| crystal | system | theory | remark | ΔE vs. bulk rutile (P42/mnm) and free HCl, H2O, 0 K [meV per cation] |
|---|---|---|---|---|
| 6-cation-layer rutile (P42/mnm) TiO2(100) slab in vacuum | 2×2 cell, 1 × (O → 2 Cl) on each face, 54 Å² cell | r2SCAN on r2SCAN+rVV10 geometries | not checked against measurements; these methods wrongly put other TiO2 phases below rutile | 203.8 |